At the r2SCAN+rVV10 level, a slab model of the monoclinic ZrO2 (001) surface (P21/c, free-standing, 6 cation layers) (with 1 NH3 taken up on each face per 27 Å² cell) (remark: not checked against measurements) shows a surface stress f along the 5.13 Å cell axis (f > 0 for tension) of -0.05 N/m, an in-plane surface stress normal to the 5.13 Å lattice vector (positive = tensile) of 0.47 N/m and an absolute shear surface stress along the 5.13 Å lattice vector of 0.51 N/m.